Calculated properties

Ba4NBr4F (#23) / r2SCAN / formation energy per atom: -2.39 eV atom⁻¹
CoCrO3(PO4) (#4), element: Li / r2SCAN+U / average Li intercalation voltage: 4.77 V / Li intercalation capacity: 103 mAh/g
Au(IO3)2 (P21/c) / r2SCAN / density: 5.39 g cm⁻³ / decomposition energy ΔEd (compound minus competing phases): 77 meV/atom / cohesive energy (E_coh): 2.68 eV atom⁻¹
rhombohedral tetraaluminium tricarbide (#166) / G₀W₀@r2SCAN / lowest direct QP gap from one-shot GW starting from r2SCAN: 3.11 eV / offset of the smallest direct gap above the band gap in G0W0 starting from r2SCAN: 0.71 eV